Computed values

TM predicts that RuCo2Ni2RhAl6 [Pmm2] (remark: doubtful: it includes the strain energy of another functional's geometry) has a mixing energy relative to RuCo2Ni3Al6 and RuCo2Rh3Al6 in the Pmm2 structure of 4.801 meV atom⁻¹.